Calculated properties

Q: What does r2SCAN+rVV10+SOC give for isolated nitrogen adatom on an unsupported 2H-WS2 monolayer (remark: the same atoms are lower as another defect; such values missed their lab check)?
A: The (+1/0) donor level above the valence band is -0.07 eV, the (+1/0) donor level below the conduction band is 1.78 eV, the CTL (+1/0) w.r.t. vacuum is -5.79 eV, the (0/-1) acceptor level above the valence band is 1.11 eV, the (0/-1) acceptor level below the conduction band is 0.60 eV and the CTL (0/-1) w.r.t. vacuum is -4.61 eV.